* Cu2CdSiSe3S [Cm]: hybrid DFT (HSE06) high-frequency dielectric constant 6.89, n 2.63, birefringence δ 0.050, reflectivity below the band gap 0.201, high-frequency polarizability α∞ 27.2 Å³ per formula unit